DFT results

crystal  system  theory  remark  d_avg of the bonds involved in the stretching mode [Å]  k∥ (Cartesian, interatomic, along the bond) [eV/Å²]
hydroxylated (101) face of α-cristobalite SiO₂ with 4.9 OH nm⁻² present as single silanols  band of the Mo-C stretch of CH2 bonded to C and Mo (one mode per cell) at the reacting site after the step O-MoCl4* + BEt3 → O-MoEtCl3* + BEt2Cl (earlier: MoCl5 binds at O-H and loses Cl as HCl), supercell cross-section 1.6 nm²  r2SCAN+rVV10  the product may have lower forms  2.126  9.5